Computed values

Compound & Symmetry & Functional & Mean E_vac for a set of vacancies [eV] \\
\hline
NaCu2Al3 & No. 191 & r²SCAN & 1.03 \\
TiNb2Mo & No. 71 & r²SCAN & 2.81 \\
Ir3Ge7 & No. 229 & r²SCAN & 0.93 \\
LaFe2Si2 & No. 139 & r²SCAN & 2.20 \\
UCoAl4 & No. 189 & r²SCAN & 1.33 \\
Dy6RuCd5 & No. 65 & r²SCAN & 1.16 \\
Zr6Ga2C & No. 14 & GGA-PBEsol & 2.26 \\
m-Co4Al13 & No. 12 & r²SCAN & 0.21 \\